[PET-MAD-S 1.6 (machine-learned potential)] BaLaCuSe3 (P21/m, monoclinic): volume = 29.4 Å³/atom
[PET-OMat-S (machine-learned potential)] GdZr2Pd2 (I4/mmm): volume = 23.1 Å³/atom